Computed values

BaCdBiF [P4/nmm], (100) surface, 4.6 Å film; HISS+SOC; electron affinity: 2.76 eV
Mg2SeTe(110) surface [I-42d, no. 122], 13.1 Å thick; r2SCAN+D4; electron affinity: 3.04 eV